First-principles data

C₄H₂₀Cl₆Ir₂O₆ in P1̄, #2, -1.6% (001) biaxial strain; HSE06+D3(BJ) (remark: doubtful); directionally averaged hole effective mass (harmonic mean): 7.480 m0
KTlAu₂I₄ (potassium thallium gold iodide) in I222, #23, -3.6% (010) biaxial strain; MN12-SX; computed minimum direct band gap: 3.387 eV
ScAlSi₂ (scandium aluminum silicide) in P3̄m1, #164; HISS; density of states N(E) averaged over approximately EF ± 0.2 eV: 0.191 states/eV per atom
VBr₃ (vanadium bromide), freestanding sheet; DFT-r2SCAN; total magnetic moment per atom: 0.50 μ_B/atom
Pd₂InTe (palladium indium telluride) in P6̄m2, #187; MACE-MPA-0 (machine-learned potential); elastic modulus C44: 34.95 GPa; Hill-averaged Poisson ratio: 0.381; polycrystalline longitudinal sound velocity: 3.405 km/s; polycrystalline transverse sound velocity: 1.494 km/s; Debye temperature from elastic constants: 180.9 K
Pb₄Si₃ (lead silicide) in R3m, #160; SevenNet-0 (machine-learned potential) (remark: without LO-TO splitting); top zone-centre optical mode: 421 cm-1
Mg₂SiO₄ in P3̄m1, #164, (0001) biaxial strain, ε∥ = -2.4%, ε⊥ = 0; PBEsol+D3(BJ); effective mass of electrons: 0.41 m0
CHN₅O₃ in Cc, #9, uniaxial [001] strain of -1.6%; DD-r²SCANH; computed energy band gap: 7.02 eV
ordered ZrSi₀.₅Ge₀.₅O₄ in I4̄m2, #119; DFT-PBEsol; average volume per atom: 11.3 Å^3/atom
ordered CuCo₂Sn₀.₇₅Si₀.₂₅ in R3̄m, #166; DFT-r2SCAN; total magnetic moment per atom: 0.48 μ_B/atom
intermetallic TaNb₂W₄Cu in R3̄m, #166; DFT-PBEsol; elastic modulus C33: 413.1 GPa; elastic modulus C44: 73.10 GPa; Hill-averaged Poisson ratio: 0.340; polycrystalline longitudinal sound velocity: 4.900 km/s; polycrystalline transverse sound velocity: 2.414 km/s; Debye temperature from elastic constants: 321.0 K
intermetallic Ta₂MnIn in P4/mmm, #123; PET-OMat-S (machine-learned potential); formation enthalpy: 0.03 eV/atom
AgSnSb (silver tin antimonide) in P3m1, #156, (0001) biaxial strain, ε∥ = +1%, ε⊥ = 0; DFT-HSE06; computed energy band gap: 0.00 eV
CaAg₂SnSe₄ (calcium silver tin selenide) in I4̄2m, #121; PET-OMAD-S (machine-learned potential) (remark: without LO-TO splitting); top zone-centre optical mode: 226 cm-1
Cu₂CoGaSe₄ (copper cobalt gallium selenide) in Fmm2, #42, up-up-down spin configuration; DFT-r2SCAN; density of states N(E) averaged over approximately EF ± 0.4 eV: 0.444 states/eV per atom; spin polarisation in the vicinity of the Fermi level: 9.88 %; largest on-site spin moment: 2.179 Bohr magnetons; ΔE with respect to the parallel-spin start: 43.40 meV per Co atom
Pd₃Ni₃GeSi₅ in P4mm, #99, uniaxial [110] strain of -1.2%; HSE12s; density of states N(E) averaged over approximately EF ± 0.4 eV: 0.226 states/eV per atom; E(ε) − E(0): 1.497 meV per atom; uniaxial stress (+ tensile, − compressive): -3.130 GPa
Pb₂MnWO₆ (lead manganese tungsten oxide) in C2/m, #12, up-up-down spin configuration; DFT-PBEsol; mean nearest-neighbour (NN) spacing: 2.078 Å
C₄Cl₆ in C2/m, #12, at a pressure of 6 GPa; HSE06+D3; average volume per atom: 17.4 Å^3/atom
intermetallic MgYCu₂ in P6₃/mmc, #194; DFT-PBEsol; average volume per atom: 18.1 Å^3/atom
MgCd₃Zn₂Se₆ (magnesium cadmium zinc selenide) in P3m1, #156; WC; average volume per atom: 25.8 Å^3/atom
LaYNi4Si4 in Cmmm; r²SCAN+rVV10; density of states N(E) averaged over approximately EF ± 0.2 eV: 0.652 states/eV per atom
V4MnMo3 in P4/mmm, P4/mmm order with 50% unlike pairs; optB88-vdW; computed energy band gap: 0.00 eV
W2Ir6SiGe3 in I4mm; DFT-PBEsol; formation enthalpy: -0.19 eV/atom
ordered Hf₀.₅Zr₀.₅SnSe₄ in P3m1, #156; LDA+SOC (remark: doubtful: the gap is so narrow that the bands may be crossed or inverted); computed energy band gap: 0.12 eV